Compound  Symmetry  Functional  Average electron effective mass [m0]
ZnCa₂O₃  P3̄m1  r2SCAN+D4  0.41
Al₅N₂P₃  Imm2  MS2  0.25